Simulation summary

Crystal  Symmetry  Theory  Remark  Energy relative to the wurtzite structure [meV/atom]
zinc-blende CdS  No. 216  LDA (VWN)  doubtful: it includes the strain energy of another functional's geometry  0.94